Computed values

QSGW with the vertex predicts that Ga1 Si1 Te1 (space group R-3m) has an E_g (QSGW with vertex corrections) of 1.56 eV and an E_g^dir (QSGW + vertex) of 2.03 eV.